Computed values

BEEF-vdW run on Ba2PdAu3Ga4 (P-4m2), neutral Ba vacancy, 30-atom cell, from the pure elements (remark: doubtful: it includes the strain energy of another functional's geometry) finished: formation enthalpy = 2.76 eV